Computed values

Within r²SCAN, Hf4C2SbTe (P-6m2) is found to have a resistivity ρ at 300 K of 27.1 μΩ·cm.
Within r²SCAN, Ni₃PtCa₂ (#166) is found to have a resistivity ρ at 300 K of 23.4 μΩ·cm.
Pt₂TaMgSr (#119) was studied in GGA-PBEsol, where its resistivity ρ at 300 K equals 142.7 μΩ·cm.
Within GGA-PBEsol, La2SbTe (R3m) is found to have a resistivity ρ at 300 K of 61.2 μΩ·cm.
SnCuMg₂ (#123) (in the Mg₂AuSn lattice) was studied in r²SCAN (remark: doubtful), where its resistivity ρ at 300 K equals 10.6 μΩ·cm.
Within GGA-PBEsol, Ti₄C₂PSe (#187) is found to have a resistivity ρ at 300 K of 25.5 μΩ·cm.
Rh₂SrAs₂ (#139) was studied in r²SCAN, where its resistivity ρ at 300 K equals 43.3 μΩ·cm.
Al₂ZnPt₅ (#65) was studied in GGA-PBEsol, where its resistivity ρ at 300 K equals 19.9 μΩ·cm.
Within GGA-PBEsol, Cu₂AuPd₅ (#139) (remark: doubtful) is found to have a resistivity ρ at 300 K of 6.6 μΩ·cm.
Hf4AuSiC2 (P-6m2) was studied in r²SCAN, where its resistivity ρ at 300 K equals 43.6 μΩ·cm.
Within GGA-PBEsol, Nb₂Ta₃TiC₆ (#156) is found to have a resistivity ρ at 300 K of 19.0 μΩ·cm.
Within r²SCAN, GaZnBaSi₂ (#119) is found to have a resistivity ρ at 300 K of 17.5 μΩ·cm.
SrScSb (P4/nmm) was studied in r²SCAN (remark: doubtful), where its resistivity ρ at 300 K equals 118.4 μΩ·cm.
Hf6N2O (P-31m) was studied in GGA-PBEsol, where its resistivity ρ at 300 K equals 51.1 μΩ·cm.
WRu3 (I4/mmm) was studied in GGA-PBEsol, where its resistivity ρ at 300 K equals 13.3 μΩ·cm.
Within GGA-PBEsol, Al₃Cu₂Ir (#65) is found to have a resistivity ρ at 300 K of 13.2 μΩ·cm.
Ti₄TaC₅ (#87) was studied in r²SCAN, where its resistivity ρ at 300 K equals 14.0 μΩ·cm.
Cu₂Au₂ZrScMg₂ (#115) (in the Mg₂ScZrAu₂Ag₂ lattice) was studied in r²SCAN, where its resistivity ρ at 300 K equals 37.0 μΩ·cm.
CaMg₃ (#221) was studied in r²SCAN, where its resistivity ρ at 300 K equals 8.0 μΩ·cm.
In3P2As (P-3m1) (+0.5% uniaxial strain along [0001]) was studied in r²SCAN, where its resistivity ρ at 300 K equals 46.4 μΩ·cm.
Within r²SCAN, MoTi₃Si₂ (#164) is found to have a resistivity ρ at 300 K of 54.4 μΩ·cm.
Within r²SCAN, NiPtRu₂ (#65) (ε_biax = +0.8% in the (100) plane) is found to have a resistivity ρ at 300 K of 15.5 μΩ·cm.
Within r²SCAN, GaNi₂Cd (#123) is found to have a resistivity ρ at 300 K of 8.6 μΩ·cm.
Within r²SCAN, Co₆NbTa (#225) ((110)-plane biaxial strain: +3%, cell clamped out of plane) is found to have a resistivity ρ at 300 K of 13.0 μΩ·cm.